Calculated properties

[LDA (VWN)] monoclinic HfSeS (C2/m, No. 12) (remark: doubtful: it includes the strain energy of another functional's geometry): E_mix (ref. HfS₂ and HfSe₂, both P3̄m1) = -0.725 meV atom⁻¹
[LDA] Hf2SeS3 (Cm) (remark: doubtful: it includes the strain energy of another functional's geometry): E_mix (ref. HfS₂ and HfSe₂, both P3̄m1) = 1.264 meV atom⁻¹